| formula | symmetry | functional | shear modulus [GPa] | Young's modulus [GPa] | Poisson ratio | density [g/cm³] | hydrostatic bulk modulus [GPa] | universal anisotropy index |
|---|---|---|---|---|---|---|---|---|
| Cr4RuIr | F-43m | DFT (r2SCAN) | 148 | 381 | 0.29 | 11.5 | 300 | 0.16 |